| compound | space group | case | theory | remark | result |
|---|---|---|---|---|---|
| Ta7Mo | C2/m | - | EAM (force field) | - | polycrystalline shear modulus in the Voigt-Reuss-Hill approximation 73.21 GPa; VRH-averaged elastic modulus E 195.7 GPa; Poisson's ratio (Hill) 0.337; v_L (polycrystal) 4.308 km/s; shear sound speed (polycrystalline) 2.138 km/s; Debye temperature Θ_D from the average sound velocity 274.3 K |
| hexagonal AlInZn4O7 | P6_3/mmc, No. 194 | - | r²SCAN | - | conduction-band effective mass 0.26 m_0 |
| trigonal TaTiNb2C4 | P3m1, No. 156 | - | vdW-DF3-opt2 | - | volume per atom 12.6 Å^3/atom |
| Sb2Ga2SSe5 | Cm | +0.75% uniaxial strain along [001] | r2SCAN+D3(BJ) | - | calculated VBM–CBM gap 0.35 eV |
| parkerite-type Bi2Pd3Se2 | - | under uniaxial strain of +0.75% in the [001] direction | r²SCAN | - | longest Bi–X distance (X = first-shell neighbor) 3.067 angstrom; mean transverse strain ε_trans -0.268 % |
| hcp ruthenium | P6_3/mmc, No. 194 | - | r²SCAN | without LO-TO splitting | highest-frequency Γ mode without LO–TO splitting 259 cm^-1 |
| cubic lithium arsenate | P-43n, No. 218 | ε_biax = -1.5% in the (001) plane | PBEsol | - | hole effective mass m_h* harmonically averaged over directions 1.708 m_0; median photon energy hν for optical transitions 9.700 eV; E_strain 2.581 meV atom⁻¹; mean in-plane stress (negative in compression) -2.395 GPa |
| orthorhombic KRbC2O2 | Cmcm, No. 63 | uniaxial ε_[010] = +3%, ε_⊥ = 0 | HSE06 | - | calculated VBM–CBM gap 3.28 eV |